DFT results

Compound & Theory & Remark & Rate constant k$_{ex}$(25 °C) per path for exchange with a surface atom [s⁻¹] & Rate constant k$_{ex}$(100 °C) per path for exchange with a surface atom [s⁻¹] & Rate constant k$_{ex}$(250 °C) per path for exchange with a surface atom [s⁻¹] & Rate constant k$_{ex}$(400 °C) per path for exchange with a surface atom [s⁻¹] \\
\hline
a single Ta adatom on Cu(110) & transition-state theory on RPBE with r²SCAN+rVV10's prefactor & the same calculation in r2SCAN+rVV10 missed its lab check on barriers; the adatom is metastable, as it's lower once it enters or rearranges the surface; the prefactor is assumed, and may be tenfold off; only a scale, as the barrier is under 3 kT & 5.6e+11 & 8.1e+11 & 1.2e+12 & 1.5e+12 \\